First-principles data

At the rev-vdW-DF2 level, the reaction cyclo[CH(SiI2)CHCHCHCH]* → (Cp)* + SiI2* on Si-terminated HfSi(210) (axes b < c < a) shows a Si–C distance in the transition state, breaking bond of 2.87 Å, an abs(ν<sub>imag</sub>) at the TS, rigid slab of 64 cm-1, a net Bader charge of the adsorbate at the transition state of -1.05 e and a ZPE correction to the forward barrier of -0.02 eV.